gallium zinc oxide (amorphous, 1 Ga per 1 Zn), Ga atom (bonded to 4 O; 3.62 Å from the defect) at an O vacancy holding one H (charge -1; as H on metal; the missing O was bonded to 1 Ga and 3 Zn; nearest metals Zn at 1.7 Å, Zn at 1.9 Å, Ga at 2.2 Å, Zn at 2.6 Å and Ga at 3.2 Å) by r²SCAN (remark: not checked against measurements; a learned potential made the glass; metals trap two of the electrons; without the cell's charged background, about 0.2 eV higher per unit of positive charge; with the core hole its sign may differ) -> initial-state gallium 1s core-electron binding energy minus its mean value in the film without defects 0.09 eV, initial-state Ga 1s core-level shift (CLS) from the same atom's binding energy in the pristine structure -0.19 eV
clean Ge(111)-2×2 with adatoms, reaction GeCl4(g) → GeCl3* + Cl* (dissociative adsorption; GeCl3 goes to the Ge rest atom and Cl to the Ge adatom) at an adatom and the nearest rest atom (bare Ge and bare Ge), 1.66 nm² cell by transition-state theory on r2SCAN+rVV10 (remark: this method missed its lab check on barriers; the saddle may be that of another motion) -> log rate (base 10, s⁻¹ per free site) with the gas at 1 Torr as the initial state, at 400 °C 4.4, log rate (base 10, s⁻¹ per free site) with the gas at 1 Torr as the initial state, at 500 °C 4.1
bare WC(0001), ending in W, ordered monolayer of the amine C8H19N (R-NH2 → RNH2*, R = octyl) by BEEF-vdW on rev-vdW-DF2 geometries (remark: not checked against measurements; a small difference, which magnifies errors) -> ΔE per added molecule (3.90 → 4.55 molecules/nm², ΔE < 0 favorable) -1.8 eV, ΔE per added molecule (4.55 → 5.47 molecules/nm², ΔE < 0 favorable) 0.4 eV
indium zinc oxide (amorphous, 2 In per 1 Zn), O atom (bonded to 3 In and 1 Zn; 2.64 Å from the defect) at an O vacancy holding one H (charge +1; as H on metal; the missing O was bonded to 4 In; nearest metals In at 1.9 Å, In at 2.1 Å, In at 2.4 Å, In at 2.6 Å and In at 3.3 Å) by r²SCAN (remark: not checked against measurements; a learned potential made the glass; without the cell's charged background, about 0.2 eV higher per unit of positive charge; with the core hole its sign may differ) -> initial-state oxygen 1s core-electron binding energy minus its mean value in the film without defects -0.52 eV, initial-state O 1s core-level shift (CLS) from the same atom's binding energy in the pristine structure 0.09 eV
Sc_Al + V_N complex at the (213̄0)-plane 180° domain wall in wurtzite AlN, IDB* inversion domain boundary, kinks every 2½ unit cells, wall step by motion of these kinks, defect charge +1, positions (0.333, 0.667, 0) and (-0.333, 0.333, 0) in units of the nonpolar parent's lattice vectors, 1 defect per 123 Å² of wall by r2SCAN+rVV10 (remark: not checked against measurements; uncorrected for its images' field, which can attract the wall) -> overall energy barrier for the domain wall to pass the defect, easier direction 1.878 eV, Ea for domain-wall motion past the defect (overall, hard direction) 1.935 eV
gas-to-solid reaction forming one Ni(s) from NiCl₂(g) and 2/3 NH₃(g), with 1/3 N₂(g) and 2 HCl(g) as by-products by ωB97M-V with measured sublimation enthalpies (remark: this method missed its lab check) -> ΔH_rxn(298 K) -0.86 eV
InGaZnO₄ quenched into the amorphous state at 3 K ps⁻¹, O atom (bonded to 1 Ga and 3 Zn at 1.87 to 2.05 Å), undefected host, quenched structure no. 6 by r2SCAN with semicore states (remark: such values missed their lab check; a learned potential made the glass) -> C_Q(¹⁷O) -2.86 MHz
amorphous phase of In-Ga-Zn-O with 3:1:1 cation stoichiometry, O atom (bonded to 2 In and 2 Zn; 3.98 Å from the defect) at interstitial H (charge -1; as H on metal; nearest metals In at 1.9 Å, In at 1.9 Å, Ga at 3.2 Å, Ga at 3.3 Å and Ga at 3.3 Å) by r²SCAN (remark: not checked against measurements; a learned potential made the glass; usually not the lowest form at this charge; without the cell's charged background, about 0.2 eV higher per unit of positive charge; with the core hole its sign may differ) -> initial-state oxygen 1s core-electron binding energy minus its mean value in the film without defects -0.24 eV, initial-state O 1s core-level shift (CLS) from the same atom's binding energy in the pristine structure -0.10 eV
reaction Rh(hfac)(CO)₂* → Rh(hfac)(CO)* + CO* on Rh(211) precovered with 5.6 Al per nm², 1.78 nm² cell, hfac: hexafluoroacetylacetonate by harmonic transition-state theory on RPBE//rev-vdW-DF2 (remark: it may split as it lands; may be too fast, as any rise to the separated fragments isn't counted) -> lg(k_fwd/s⁻¹) at 200 °C 10.1, lg(k_fwd/s⁻¹) at 300 °C 10.5, lg(k_fwd/s⁻¹) at 400 °C 10.9
gas-phase insertion reaction of GeH₂ with Ta(CH₃)₃Cl₂ giving Ta(GeH₂CH₃)(CH₃)₂Cl₂ by ωB97X-D3(BJ) -> S(products) − S(reactants) at 298 K and 1 bar -148.7 J/(mol K), zero-point energy correction to the reaction enthalpy 15.9 kJ mol⁻¹
α-cristobalite SiO₂(101) surface with 4.9 single silanol groups/nm², reaction O-H* + Si2Cl6 + NMe3 → O-Si(SiCl3)Cl2* + NMe3·HCl (first ligand exchange; SiCl3 = trichlorosilyl), periodic cell with a 1.63 nm² cross section by rev-vdW-DF2//r2SCAN+rVV10 (remark: r2SCAN+rVV10 missed its lab check on barriers; a higher saddle may lie on the way; other bonds change too; the relay never takes the proton) -> Ea from an intermediate 1.26 eV, saddle-point energy relative to the reactant asymptote -0.86 eV, reverse activation barrier Ea,r with respect to the adsorbed products 1.67 eV, overall activation energy (maximum energy increase from any state to any later state, including desorption) 1.37 eV
h-BN (space group P6₃/mmc, hexagonal), (Si_B–Vac_N) defect complex, at the measured lattice, charge +1, spin 1/2, about C2 symmetry, nucleus: B with 2 N at 1.41 to 1.42 Å, with the most spin, mean of 2 alike by HSE06 (remark: in a test radical the isotropic part was over 25% off the all-electron value) -> principal ¹¹B hyperfine coupling constant of smallest magnitude 162 MHz, intermediate-magnitude principal value of the ¹¹B hyperfine tensor 165 MHz, largest-magnitude principal value of the ¹¹B hyperfine tensor 220 MHz, core spin-polarisation contribution to the ¹¹B Fermi contact term -19.8 MHz
elementary step H₂* → 2H* on Ir(111) with a N precoverage of 5.8 × 10¹⁴ atoms/cm², simulation cell of 1.03 nm² in the surface plane by r2SCAN+rVV10//rev-vdW-DF2 (remark: the same calculation in rev-vdW-DF2 missed its lab check on clean surfaces' barriers; a stray imaginary mode, so a lower structure may lie near; the saddle is mainly another motion than the bond's breaking; the top lies below the separated reactants or products) -> Ea from the adsorbed reactant -0.02 eV
oxidation of the Si–Ge bond in SiH(GeH₃)(OH)-GeH₃ (a cluster model of SiGe) by aqueous H₂O₂ in the presence of HF, 3 extra waters included explicitly, relative to the preassociated etchant at 1 M, multistep oxidation path by ωB97M-V/SMD//B3LYP-D4 (remark: this method missed its lab check) -> Gibbs free energy of the reactant complex relative to the separated reactants at 25 °C 20.3 kJ mol⁻¹, G_rel of the 1st TS (Si–O formation with 5-fold H transfer, 25 °C, separated reactants as reference) 67.4 kJ mol⁻¹, G_rel of the intermediate (adduct, 25 °C, separated reactants as reference) 42.1 kJ mol⁻¹, TS2 Gibbs energy relative to the reactant asymptote, Ge-O forming, Si-Ge breaking, O-O breaking, 3 H transfers, 25 °C 86.3 kJ mol⁻¹, G_rel of the product complex (25 °C, reference: infinitely separated reactants) -448.1 kJ mol⁻¹
gas-phase conversion of WO(OH)Cl₃ to WO(OH)₂Cl₂ via protonolysis by H₂O with release of HCl by transition-state theory with Eckart tunneling on ωB97M-V//ωB97X-D3(BJ) (remark: this method missed its lab check on rates) -> log₁₀ of the second-order rate constant (cm³ molecule⁻¹ s⁻¹) in the infinite-pressure limit at 100 °C -14.1, log₁₀ of the second-order rate constant (cm³ molecule⁻¹ s⁻¹) in the infinite-pressure limit at 200 °C -14.1, log₁₀ of the second-order rate constant (cm³ molecule⁻¹ s⁻¹) in the infinite-pressure limit at 300 °C -14.0, log₁₀ of the second-order rate constant (cm³ molecule⁻¹ s⁻¹) in the infinite-pressure limit at 400 °C -13.9
interstitial hydrogen in amorphous indium silicon oxide (In:Si = 14:1), 152-atom model no. 4, EF = E_CBM, chemical potential from ½H₂ by HISS (remark: a learned potential made the glass; the activation energy is too high, to judge by measurements on In-Ga-Zn oxides) -> formation energy of the most stable site plus percolation barrier for migration, charge +1 0.09 eV
HfO₂ (hafnium oxide) (space group Pca2₁, orthorhombic), (Sr_Hf–Sr_Hf) defect complex, charge -1, spin 1/2, about C1 symmetry, nucleus: O with 1 O at 2.06 Å and 4 Hf at 2.14 to 2.29 Å, 2.06 Å from the atom with the most spin by r2SCAN on HSE06 geometries (remark: the electron may be partly the host's own) -> ¹⁷O quadrupole coupling constant -5.52 MHz, Voronoi atomic spin population ρ 0.345 electrons
W/o-Hf₀.₅Zr₀.₅O₂/W stack in short circuit ((001)-oriented Pca2_1 film, (110)-oriented metal), 8 cation planes thick, ordered alloy, bcc W strained to fit the film, abrupt single-domain model, polarization counted from cubic fluorite, with Pt in place of the metal of the electrode's first plane at its top interface, at the top electrode by PBEsol on r2SCAN+rVV10 geometries (remark: the same calculation in r2SCAN+rVV10 missed its lab check; an electrode reconstructed; includes any change in the interface's bonding) -> n-type SBH difference between polarization states (away from minus toward the electrode) -0.82 eV
AlN(10-10), with one OH on each top Al and one H on each top N, band of the O-H stretch of hydrogen-bonded OH bonded to Al (one mode per cell) at the reacting site after the step O-H* + SiMe3(NMe2) → O-SiMe3* + HNMe2, 0.9 nm² cell by GGA-PBEsol (remark: the product may have lower forms) -> ω_harm 3505 cm-1
4H-SiC, (Cl_C–Hᵢ) defect complex, at a cubic (k) C lattice site, total spin moment 0 μB in the +2 charge state and 1 μB in the +1 charge state by r2SCAN + one-dimensional multiphonon theory with HSE06 coupling (remark: depends on the cell's size; other routes probably dominate; such values missed their lab check badly, and real capture can be far faster) -> direct non-radiative multiphonon capture cross-section for holes at 300 K, defect initially in charge state +1 3.7e-23 cm²
bare Cu(111) surface, band of the antisymmetric N-C stretch of CH3 bonded to N (mixed with the rock of CH3 bonded to N; the higher in wavenumber of 2 such; one mode per cell) at the reacting site after the step SiMe3(NMe2) → SiMe3* + NMe2*, lateral cell size 0.9 nm² by r2SCAN+rVV10 (remark: such values missed their lab check in r2SCAN+rVV10; the product may have lower forms) -> ω_harm 1131 cm-1
amorphous phase of In-Ga-Zn-O with 10:1:1 cation stoichiometry, O atom (neighbours In at 2.04 Å (which has 5 O), In at 2.11 Å (5 O), In at 2.14 Å (5 O); 2.62 Å from the defect) at an O vacancy (charge +2; the missing O was bonded to 4 In; nearest metals In at 2.1 Å, In at 2.4 Å, In at 2.4 Å, In at 2.7 Å and In at 3.6 Å) by r2SCAN with half a core hole (remark: such values missed their lab check; a learned potential made the glass) -> O K-edge XANES onset shift (same atom, with defect minus without) -0.30 eV, O K-edge absorption centroid shift relative to the same atom without the defect -0.02 eV
hexagonal La₂O₃, Co_La defect, q = 0, S = 2, approx. Cs point group by r2SCAN on HSE06 geometries -> integrated spin density summed over all Co sites 2.98 electrons, integrated spin density summed over all La sites 0.04 electrons, integrated spin density summed over all O sites 0.98 electrons
pentatitanium trisilicide (Ti5Si3) (space group P6_3/mcm), K-on-Ti substitution, most stable of the symmetry-inequivalent sites by r²SCAN -> magnetic moment on the K atom 0 μB, defect relaxation volume 15.1 Å³, closest K-Si contact 2.73 Å, closest K-Ti contact 2.97 Å
amorphous phase of In-Ga-Zn-O with 1:4:1 cation stoichiometry, O atom (neighbours Ga at 1.92 Å (which has 6 O), Ga at 2.04 Å (5 O), In at 2.12 Å (6 O), In at 2.28 Å (6 O)), pristine structure from quench run 8, 1 eV line broadening, absolute energy scale set by the measured peak of ZnO by r2SCAN with half a core hole (remark: not checked against measurements; a learned potential made the glass) -> cross section at the 1st of 2 maxima in the O K-edge NEXAFS spectrum 1.16 Mb, X-ray absorption cross-section σ at the 2nd of 2 O K-edge peaks 1.29 Mb
aqueous-phase scission of the silicon–germanium bond in SiH₂(GeH₃)-GeH₃ (a molecular model for SiGe) by HF, cluster-continuum, 1 added explicit waters, etchant at 1 M, addition–elimination via an adduct by B3LYP-D4/C-PCM (remark: this method missed its lab check; ωB97M-V's barriers for Ge and SiGe are far above those from measured etch rates) -> Gibbs free energy increase at 25 °C between the two points that define the ωB97M-V barrier 154.4 kJ mol⁻¹
polar orthorhombic ZrO₂ (space group Pca2_1) with 3.12% of the cations replaced by La and 1.56% of the anions replaced by H, σ = 0, Zr₃₁LaO₆₃H SQS (one configuration), homogeneous P reversal through Pbcm, O anions traversing the metal planes by r2SCAN+rVV10 -> mean distance moved by the anions relative to the cations 0.708 Å, average effective charge carried by an anion during switching -1.99 e
TiN(111) covered by 2/3 ML O + 1/3 ML OH, both on the N sites that continue the bulk lattice, O atom (in a molecule with no bond to the surface; bonded to H and C; accepting an H bond from O, donating an H bond to O) of intact adsorbed MeOH, adsorbed at a surface density of 1.08 × 10¹⁴ per cm² by RPBE ΔSCF on r2SCAN+rVV10 geometries (remark: its lab check passed, but had no case like this; an idealized termination; the hole is probably overscreened in this small cell) -> O 1s core-level binding energy (CLBE, Fermi-level reference, aligned to one measured peak) 533.54 eV
Cd-doped wurtzite ZnO with Cd on 25% of cation sites, film orientation (0001), -3% biaxial strain, Zn₃₆Cd₁₂O₄₈ simulation cell, one quasi-random structure by r2SCAN+rVV10 (remark: not checked against measurements) -> lattice parameter a 3.220 Å, c 5.486 Å
hydroxylated monoclinic ZrO2(001), with 7.5 bridging OH per nm², band of the bend of OH bonded to two Zr (the 3rd highest in wavenumber of 4 such; one mode per cell) at the reacting site after the step O-H* + HfCl4 → O-HfCl3* + HCl, 1.1 nm² cell by GGA-PBEsol (remark: such values missed their lab check in r2SCAN+rVV10; the product may have lower forms) -> ω_harm 773 cm-1
amorphous Al₂O₃ with a surface OH concentration of 7.2 × 10¹⁴ cm⁻², etch step *Al + *OH + HI(g) → *Al-I + H2O(g) (HI turning OH into H2O), lateral cell area of 1.11 nm² by HSE06-D3(BJ)//r2SCAN+rVV10 (remark: not checked against measurements; one patch of a glass that a learned potential made; other bonds change too; the surface is metastable, as it has a lower form) -> reaction energy from the separated reactants to the separated products -0.33 eV, reaction energy with products still adsorbed, relative to the separated reactants -0.88 eV
(011̄2) GaF₃ at the fivefold site, reaction GaBr3* → Ga vacancy + GaBr3(g) at a top Ga atom (originally bonded to 5 F), lateral cell area of 2.01 nm² by HSE06-D3(BJ)//r2SCAN+rVV10 (remark: not checked against measurements; a state may be metastable) -> desorption energy of the volatile etch product 2.14 eV